First-principles data

La1 Na1 O6 Ti2 [C2/m] / HSE06+BSE (remark: doubtful) / binding energy of the lowest direct exciton 1.331 eV / energy of the lowest bright exciton 3.992 eV / refractive index at 589 nm with excitons 1.972
moissanite-6H (SiC), +0.5% biaxial strain in the (10-10) plane / LC-ωPBE / theoretical smallest direct gap 9.163 eV; vs lab value: unstrained SiC (cubic, F-43m): smallest direct gap = 6.0 eV (300 K)